Calculations on a neutral Al vacancy (site 1 of 2) in VFe4Al3 (P4/mmm) (32-atom cell) with DFT (PBEsol) yield a density of states within about 0.4 eV of the Fermi level of 0.766 states/eV per atom, a spin polarisation near the Fermi level of -46.22 %, a net spin moment of the cell of 9.333 μB and a largest spin moment on one atom of 1.254 μB. Calculations on Au3Pt4 (R-3m, rhombohedral) with DFT (PBEsol) yield a density of states within about 0.4 eV of the Fermi level of 0.971 states/eV per atom. With DFT (LDA), we obtain for W substituting for Cr in CrPt2Ni (P4/mmm) (25% W) a density of states within about 0.4 eV of the Fermi level of 1.034 states/eV per atom, a spin polarisation near the Fermi level of 54.86 %, a net spin moment of the cell of 9.244 μB and a largest spin moment on one atom of 2.973 μB. Calculations on gallium incorporated on the indium sublattice in Ag2InSSe2 (Cc, monoclinic) (site fraction 1/6) with DFT (PBEsol) yield a density of states within about 0.4 eV of the Fermi level of 0.495 states/eV per atom. With DFT (LDA), we obtain for a neutral gold-on-zinc antisite in AuNi2Zn (P4/mmm, tetragonal) (supercell size: 32 atoms) a density of states within about 0.4 eV of the Fermi level of 1.155 states/eV per atom, a spin polarisation near the Fermi level of -17.77 %, a net spin moment of the cell of 2.858 μB and a largest spin moment on one atom of 0.184 μB. Calculations on a neutral Cs vacancy in Cs2IrClBr5 (I4mm) (36-atom cell) with MS-B86bl yield a density of states within about 0.4 eV of the Fermi level of 0.642 states/eV per atom, a spin polarisation near the Fermi level of -48.47 %, a net spin moment of the cell of 5 μB and a largest spin moment on one atom of 0.735 μB. Calculations on cadmium incorporated on the indium sublattice in damiaoite (In2Pt) (site fraction 1/16) with DFT (PBEsol) yield a density of states within about 0.4 eV of the Fermi level of 0.405 states/eV per atom. Calculations on SrAgSi (P63/mmc) with DFT (r2SCAN) yield a density of states within about 0.4 eV of the Fermi level of 0.689 states/eV per atom. Calculations on a neutral vacancy on the zirconium sublattice (site 2 of 2) in CrN5Ti2Zr2 (I4mm, tetragonal) (supercell size: 50 atoms) with HLE17 (remark: not the ground state; doubtful) yield a density of states within about 0.4 eV of the Fermi level of 0.310 states/eV per atom, a spin polarisation near the Fermi level of 3.58 %, a net spin moment of the cell of 16.93 μB and a largest spin moment on one atom of 3.406 μB. With DFT (LDA), we obtain for 4Hb-TaSe2 (P63/mmc) a density of states within about 0.4 eV of the Fermi level of 0.562 states/eV per atom. Calculations on PtAgCuAl9 (P4mm) with r²SCAN+SOC yield a density of states within about 0.4 eV of the Fermi level of 0.285 states/eV per atom. With DFT (PBEsol), we obtain for osmium incorporated on the iron sublattice in FeNb5 (P4/mmm, tetragonal) (site fraction 1/4) a density of states within about 0.4 eV of the Fermi level of 0.950 states/eV per atom, a spin polarisation near the Fermi level of 6.04 %, a net spin moment of the cell of 1.456 μB and a largest spin moment on one atom of 1.177 μB. With hybrid DFT (HSE06), we obtain for platinum incorporated on the germanium sublattice (site 2 of 3) in Ge4Ir (P3121, trigonal) (site fraction 1/24) a density of states within about 0.4 eV of the Fermi level of 0.203 states/eV per atom. With rVV10, we obtain for sulfur incorporated on the tellurium sublattice in Se7TaTeW3 (P3m1, trigonal) (site fraction 1/4) a density of states within about 0.4 eV of the Fermi level of 0.229 states/eV per atom. Calculations on chromium incorporated on the iron sublattice in cubic perovskite strontium ferrate(IV) (site fraction 1/7) with hybrid DFT (HSE06) yield a density of states within about 0.4 eV of the Fermi level of 0.069 states/eV per atom, a spin polarisation near the Fermi level of 99.32 %, a net spin moment of the cell of 26 μB and a largest spin moment on one atom of 3.685 μB. With r²SCAN+rVV10, we obtain for vanadium incorporated on the molybdenum sublattice in AlCMoNb (P63mc, hexagonal) (site fraction 1/8) a density of states within about 0.4 eV of the Fermi level of 0.424 states/eV per atom.